Computed values

Task: estimate the r2SCAN with HSE06 band edges result for Co on Zr's site in Zr2ON2 (P1) (site 1a at 0.53 0.27 0.33).
Answer: emission bandwidth at 300 K for hole capture by a center of charge -2 0.50 eV

Q: What does HSE06 hybrid DFT give for a monoclinic La2SiO5(10-1) slab (outermost layer O, subsurface 2 O and La, from the bulk band edges)?
A: The electron affinity χ is 0.9 eV.

Q: What does r2SCAN meta-GGA give for the (111) surface of β-MgPd3 (Pm-3m) (ending in MgPd3 over MgPd3)?
A: The work function is 4.6 eV.

Task: estimate the r2SCAN with HSE06 band edges result for an O-site vacancy in θ-Al2O3 (Wyckoff site 4i, x = 0.16, y = 0, z = 0.61) (remark: further charges may be stable).
Answer: emission bandwidth at 300 K for hole capture by a center of charge 0 0.84 eV

Task: estimate the r2SCAN meta-GGA result for a half-Heusler TmNiBi(110) slab (outermost layer TmNiBi, subsurface TmNiBi) (remark: 4f levels left out).
Answer: directionally averaged tensile surface stress 1.1 N/m

Task: estimate the r2SCAN meta-GGA result for a Ta10W(51-1) slab (C2/m, No. 12) (outermost layer Ta10W, subsurface Ta10W).
Answer: outward shift δz of outer Ta atoms with respect to mid-slab -0.09 Å and outward shift δz of outer W atoms with respect to mid-slab -0.19 Å

Task: estimate the r2SCAN with HSE06 band edges result for a substitutional Si impurity at the B site in Sr2BN2F (Pnma, No. 62).
Answer: zero-phonon transition energy for hole capture by the q = -1 defect 1.93 eV, Franck-Condon shift dFC for capture of a hole by a center of charge -1 0.99 eV, average phonon energy ⟨ħω⟩ for hole trapping at a defect of charge -1 45 meV, classical hole capture barrier (q = -1) 0.22 eV, free-to-bound emission peak (radiative hole capture, initial q = -1) 0.94 eV and emission bandwidth at 300 K for hole capture by a center of charge -1 0.59 eV

Q: What does r2SCAN+rVV10 give for a C15H16AgN3O3S(100) slab (P-1, No. 2) (outermost layer H (out of CH3S), subsurface half a plane of H, C, half a plane of H, CH2S (out of CH3S) and C, from the bulk band edges)?
A: The electron affinity χ is 2.1 eV.

Task: estimate the r2SCAN+rVV10 result for a K3BS3(10-1) slab (P2_1/c, No. 14) (outermost layer K, subsurface KS).
Answer: outward shift δz of outer K atoms with respect to mid-slab -0.10 Å

Task: estimate the r2SCAN with HSE06 band edges result for a Se-site vacancy in CdBe2Se3 (Fdd2, No. 43) (16b site (0.0, 0.26, 0.14), under growth conditions most favorable to the defect) (remark: further charges may be stable).
Answer: formation energy (EF = Eg/2) 2.02 eV

Task: estimate the HSE06 hybrid DFT result for Nb on W's site in W2SeS3 (Pm) (site 1a at 0 0 0).
Answer: (0/-1) defect level above the top of the valence band 0.10 eV and (0/-1) defect level below the bottom of the conduction band 1.44 eV

Task: estimate the r2SCAN with HSE06 band edges result for a P-site vacancy in PdP2 (C2/c, No. 15) (at the allowed chemical potentials that minimize its formation energy) (remark: further charges may be stable).
Answer: formation energy (EF = Eg/2) 3.10 eV

Q: What does r2SCAN with HSE06 band edges give for a substitutional N impurity at the O site in calcite-type ScBO3 (R-3c, No. 167) (remark: further charges may be stable)?
A: The (+3/+2) defect level above the top of the valence band is 1.44 eV, the (+3/+2) defect level below the bottom of the conduction band is 4.86 eV, the (+2/0) defect level above the top of the valence band is 1.60 eV, the (+2/0) defect level below the bottom of the conduction band is 4.69 eV, the (0/-1) defect level above the top of the valence band is 2.85 eV and the (0/-1) defect level below the bottom of the conduction band is 3.45 eV.

Task: estimate the r2SCAN+rVV10 result for MnTi2Te6 (C2/m, No. 12).
Answer: out-of-plane distance between a layer's outermost nuclei 3.49 Å, basal spacing of the crystal 6.43 Å and d_min (interlayer, atom to atom) 3.81 Å

Task: estimate the HSE06 hybrid DFT result for a SrCu2(BO3)2(103) slab (I-42m, No. 121) (outermost layer SrCu2(BO3)2, subsurface O, from the bulk band edges).
Answer: electron affinity χ 1.9 eV

Q: What does r2SCAN meta-GGA give for the (112) surface of CoIr3 (I4/mmm) (ending in CoIr3 over CoIr3)?
A: The outward shift δz of outer Co atoms with respect to mid-slab is -0.01 Å and the outward shift δz of outer Ir atoms with respect to mid-slab is -0.06 Å.

Q: What does HSE06 hybrid DFT give for a substitutional Hf impurity at the Si site complexed with a Si antisite on the N site in beta-Si3N4 (P6_3/m, No. 176) (remark: some electrons of Hf_Si–Si_N(-3) may be the host's own)?
A: The (-2/-3) defect level above the top of the valence band is 5.07 eV and the (-2/-3) defect level below the bottom of the conduction band is 0.71 eV.

Q: What does r2SCAN meta-GGA give for the (201) surface of Gd2Cu2In (P4/mbm) (ending in Cu over Gd)?
A: The γ_surf is 1.1 J/m^2.

Task: estimate the HSE06 hybrid DFT result for an Al substitutional complexed with a P substitutional in diamond cubic Si.
Answer: μ_spin(q = 0) 0 Bohr magnetons

Q: What does r2SCAN with HSE06 band edges give for a Sn-site vacancy in SrSnTeO6 (P312, No. 149)?
A: The (+1/0) defect level above the top of the valence band is 1.72 eV, the (+1/0) defect level below the bottom of the conduction band is 2.87 eV, the (0/-1) defect level above the top of the valence band is 2.62 eV, the (0/-1) defect level below the bottom of the conduction band is 1.97 eV, the (-1/-2) defect level above the top of the valence band is 3.05 eV and the (-1/-2) defect level below the bottom of the conduction band is 1.55 eV.

Task: estimate the r2SCAN meta-GGA result for a neutral La-site vacancy in La3TaO7 (P-1, No. 2) (La-rich chemical potentials, position 2i, (x, y, z) = (0.25, 0.47, 0.39)).
Answer: defect formation energy (no ionic relaxation) 14.98 eV and variation of the total magnetic moment 1 Bohr magnetons

Q: What does r2SCAN meta-GGA give for melilite-type Ca2ZnGe2O7?
A: The ΔHf is -2.4 eV per atom.

Task: estimate the r2SCAN with HSE06 band edges result for a substitutional Be impurity at the B site in PrBO3 (Pnma, No. 62) (at the allowed chemical potentials that minimize its formation energy).
Answer: defect formation energy at the valence band maximum (q = +1) 1.65 eV, defect formation energy at the valence band maximum (q = 0) 1.86 eV and defect formation energy at the valence band maximum (q = -1) 3.19 eV

Q: What does r2SCAN with HSE06 band edges give for the S self-interstitial in ordered Cd0.5Zn0.5S (Pna2_1, No. 33)?
A: The (+2/+1) defect level above the top of the valence band is 0.27 eV, the (+2/+1) defect level below the bottom of the conduction band is 2.42 eV, the (+1/0) defect level above the top of the valence band is 0.68 eV, the (+1/0) defect level below the bottom of the conduction band is 2.00 eV, the (0/-2) defect level above the top of the valence band is 2.64 eV and the (0/-2) defect level below the bottom of the conduction band is 0.05 eV.

Q: What does r2SCAN with HSE06 band edges give for S on F's site in LiAuF4 (C2/c) (site 8f at 0.11 0.1 0.68)?
A: The (+2/+1) defect level above the top of the valence band is 1.08 eV, the (+2/+1) defect level below the bottom of the conduction band is 3.26 eV, the (+1/0) defect level above the top of the valence band is 1.85 eV, the (+1/0) defect level below the bottom of the conduction band is 2.48 eV, the (0/-1) defect level above the top of the valence band is 3.12 eV and the (0/-1) defect level below the bottom of the conduction band is 1.22 eV.

Task: estimate the r2SCAN with HSE06 band edges result for an As-site vacancy in ZnAs2 (P4_32_12, No. 96) (8b site (0.0, 0.98, 0.87), under growth conditions most favorable to the defect).
Answer: defect formation energy at the valence band maximum (q = +1) 1.62 eV, defect formation energy at the valence band maximum (q = 0) 2.10 eV and defect formation energy at the valence band maximum (q = -1) 3.06 eV

Task: estimate the r2SCAN+U result for a V3MoO6(01-12) slab (R3, No. 146) (outermost layer O, subsurface O and 2 V, from the bulk band edges).
Answer: ionization potential (IP) 4.2 eV

Task: estimate the r2SCAN+rVV10 result for a LaScSb(101) slab (I4/mmm, No. 139) (outermost layer half a plane of La, subsurface Sb).
Answer: work function 3.2 eV

Task: estimate the r2SCAN+rVV10 with HSE06 band edges result for Te on Cd's site in HgCd3Te4 (P-43m) (remark: further charges may be stable).
Answer: (+2/+1) defect level above the top of the valence band 0.18 eV, (+2/+1) defect level below the bottom of the conduction band 0.94 eV, (+1/0) defect level above the top of the valence band 0.38 eV, (+1/0) defect level below the bottom of the conduction band 0.74 eV, (0/-2) defect level above the top of the valence band 1.10 eV and (0/-2) defect level below the bottom of the conduction band 0.02 eV

Task: estimate the r2SCAN meta-GGA result for a substitutional O impurity at the C site complexed with a substitutional Sc impurity at the Si site in 4H-SiC (P6_3mc, No. 186).
Answer: association energy (positive if bound) for O_C^{+2} + Sc_Si^{-1} → (O_C–Sc_Si)^{+1} 2.49 eV, association energy (positive if bound) for O_C^{+1} + Sc_Si^{-1} → (O_C–Sc_Si)^{0} 2.12 eV and association energy (positive if bound) for O_C^{0} + Sc_Si^{-1} → (O_C–Sc_Si)^{-1} 1.81 eV

Q: What does HSE06 hybrid DFT give for a half-Heusler ZrRhBi(110) slab (outermost layer ZrRhBi, subsurface ZrRhBi, from the bulk band edges)?
A: The ionization potential (IP) is 4.2 eV.

Task: estimate the HSE06 hybrid DFT result for the (111) surface of Ba2RuH6 (Fm-3m) (ending in Ba over 3 H, from the bulk band edges).
Answer: ionization potential (IP) 3.6 eV